| formula | system | method | remark | thermodynamic threshold energy at 0 K [eV] |
|---|---|---|---|---|
| the gas-phase dissociative ionization e⁻ + InH(OiPr) → InH + OiPr⁺ (rearranged) + 2 e⁻ | - | PBE0-D3(BJ)//ωB97X-D3(BJ) | not checked against measurements | 7.50 |
| the gas-phase dissociative ionization e⁻ + OsOF3 → OsF3 + O⁺ + 2 e⁻ | - | r2SCAN-D4//ωB97X-D3(BJ) | not checked against measurements | 19.46 |
| gas-phase dissociative ionization e⁻ + TiCl4(SMe2) → TiCl3(SMe2) + Cl⁺ + 2 e⁻ | - | PBE0-D3(BJ)//ωB97X-D3(BJ) | not checked against measurements | 16.18 |
| dissociative electron ionization of gaseous CF<sub>3</sub>CH<sub>2</sub>CHF<sub>2</sub> to CF<sub>3</sub>, rearranged CHF<sub>2</sub>CH<sub>2</sub>⁺ and 2e⁻ | parent molecule: 1,1,1,3,3-pentafluoropropane | CCSD(T)//ωB97X-D3(BJ) | - | 11.90 |
| Cl⁻ production by DEA to gas-phase RuHCl with RuH as the neutral fragment | - | ωB97M-V//ωB97X-D3(BJ) | not checked against measurements; a ground state's spin is unsure | -0.13 |
| the gas-phase dissociative ionization e⁻ + RuCl3(OH) → RuCl3 + OH⁺ + 2 e⁻ | - | B2GP-PLYP-D3(BJ)//ωB97X-D3(BJ) | not checked against measurements | 15.70 |
| ionizing collision of an electron with a free CF<sub>3</sub>CHF molecule producing CF<sub>3</sub>CF + H⁺ + 2e | parent molecule: 1,2,2,2-tetrafluoroethyl radical | PBE0-D3(BJ)//ωB97X-D3(BJ) | not checked against measurements | 17.94 |
| the gas-phase ion-pair formation e⁻ + LaCl2(NHMe) → LaCl(NHMe)⁺ + Cl⁻ + e⁻ | - | PBE0-D3(BJ)//ωB97X-D3(BJ) | not checked against measurements | 7.08 |
| gas-phase ion-pair formation e⁻ + Zr(iPr)Cl3 → Zr(iPr)Cl2⁺ + Cl⁻ + e⁻ | - | ωB97M-V//ωB97X-D3(BJ) | not checked against measurements | 8.01 |
| the gas-phase dissociative electron attachment e⁻ + ZrF4(OMe2) → ZrF4⁻ + Me2O | - | B2GP-PLYP-D3(BJ)//ωB97X-D3(BJ) | not checked against measurements | 0.38 |
| the gas-phase dissociative electron attachment e⁻ + SbO2(OH) → SbO2 + OH⁻ | - | B2GP-PLYP-D3(BJ)//ωB97X-D3(BJ) | not checked against measurements | 1.16 |
| gas-phase ion-pair formation e⁻ + ZnMe2(NCMe) → ZnMe(NCMe)⁺ + CH3⁻ + e⁻ | NCMe: acetonitrile | ωB97M-V//ωB97X-D3(BJ) | not checked against measurements | 7.88 |
| the gas-phase dissociative electron attachment e⁻ + Si(OMe)2(OiPr) → Si(OMe)(OiPr) + OCH3⁻ | - | B2GP-PLYP-D3(BJ)//ωB97X-D3(BJ) | not checked against measurements | 1.36 |
| the gas-phase dissociative ionization e⁻ + ClF3 → ClF2 + F⁺ + 2 e⁻ | - | PBE0-D3(BJ)//ωB97X-D3(BJ) | not checked against measurements | 19.32 |
| gas-phase dissociative ionization e⁻ + IrCp → Ir + Cp⁺ + 2 e⁻ | - | r2SCAN-D4//ωB97X-D3(BJ) | not checked against measurements; includes a large, rough spin-orbit shift | 11.24 |
| gas-phase dissociative ionization e⁻ + TaCl4(OMe) → TaCl4⁺ + OCH3 + 2 e⁻ | - | B2GP-PLYP-D3(BJ)//ωB97X-D3(BJ) | not checked against measurements | 11.28 |
| gas-phase dissociative electron attachment e⁻ + Se(NEtMe)(OH) → Se(NEtMe)⁻ + OH | - | B2GP-PLYP-D3(BJ)//ωB97X-D3(BJ) | not checked against measurements | 1.12 |
| ion-pair production in the gas phase (e + SbO<sub>2</sub>(OH) → SbO<sub>2</sub>⁺ + OH⁻ + e) | - | CCSD(T)//ωB97X-D3(BJ) | not checked against measurements; a ground state's spin is unsure | 11.48 |
| gas-phase ion-pair formation e⁻ + W(NtBu)2 → W(NtBu)⁻ + NtBu⁺ (rearranged) + e⁻ | - | r2SCAN-D4//ωB97X-D3(BJ) | not checked against measurements | 10.71 |
| the gas-phase dissociative electron attachment e⁻ + SiClI → SiI + Cl⁻ | - | ωB97M-V//ωB97X-D3(BJ) | not checked against measurements | 0.81 |
| dipolar dissociation (DD) channel e + C<sub>3</sub>F<sub>6</sub> → F⁻ + [CF<sub>3</sub>CFCF]⁺ + e (gas phase, rearranged cation) | parent molecule: hexafluoropropene | PBE0-D3(BJ)//ωB97X-D3(BJ) | not checked against measurements | 9.41 |
| gas-phase dissociative ionization e⁻ + IrMeF2 → IrMeF⁺ (rearranged) + F + 2 e⁻ | - | B2GP-PLYP-D3(BJ)//ωB97X-D3(BJ) | not checked against measurements | 12.82 |
| I⁻ production by DEA to gas-phase WI<sub>3</sub> with WI<sub>2</sub> as the neutral fragment | - | B2GP-PLYP-D3(BJ)//ωB97X-D3(BJ) | not checked against measurements | 0.39 |
| gas-phase dissociative ionization e⁻ + SiF2(NEtMe) → SiF2 + NEtMe⁺ (rearranged) + 2 e⁻ | - | r2SCAN-D4//ωB97X-D3(BJ) | not checked against measurements | 7.51 |
| gas-phase dissociative ionization e⁻ + LaCl3(OMe2) → LaCl2(OMe2)⁺ + Cl + 2 e⁻ | - | ωB97M-V//ωB97X-D3(BJ) | not checked against measurements | 10.62 |
| gas-phase dissociative electron attachment e⁻ + Co(CO)(NO)(CNMe) → Co(CO)(NO) + CNMe⁻ (as loosely held pieces) | CNMe: methyl isocyanide | B2GP-PLYP-D3(BJ)//ωB97X-D3(BJ) | not checked against measurements | 1.86 |
| ionizing collision of an electron with a free GaCl<sub>2</sub>(NH<sub>2</sub>) molecule producing GaCl(NH<sub>2</sub>) + Cl⁺ + 2e | - | r2SCAN-D4//ωB97X-D3(BJ) | not checked against measurements | 17.32 |
| Br-atom loss on electron ionization of gaseous IrClBr<sub>3</sub> (products: IrClBr<sub>2</sub>⁺ + Br + 2 e⁻) | - | PBE0-D3(BJ)//ωB97X-D3(BJ) | not checked against measurements; a ground state's spin is unsure | 11.02 |
| the gas-phase dissociative electron attachment e⁻ + Pb(OH)4 → Pb(OH)3⁻ + OH | - | B2GP-PLYP-D3(BJ)//ωB97X-D3(BJ) | not checked against measurements | -1.31 |
| gas-phase dissociative electron attachment e⁻ + BeMe2 → BeMe + CH3⁻ | - | PBE0-D3(BJ)//ωB97X-D3(BJ) | not checked against measurements | 3.92 |
| gas-phase dissociative electron attachment e⁻ + Ge(hmds) → Ge⁻ + hmds | hmds: bis(trimethylsilyl)amido | ωB97M-V//ωB97X-D3(BJ) | not checked against measurements | 2.58 |
| gas-phase ion-pair formation e⁻ + triaz → (CH3)2CHNN⁻ (as loosely held pieces) + NiPr⁺ (rearranged) + e⁻ | parent molecule: the neutral radical of the 1,3-diisopropyltriazenido ligand | B2GP-PLYP-D3(BJ)//ωB97X-D3(BJ) | not checked against measurements | 7.23 |